Simulation summary

RbKHfTaON3 in Pbca (elements: electronegative) was studied in r2SCAN, where its energy of the cheapest swap of the two most electronegative elements equals 0.36 eV.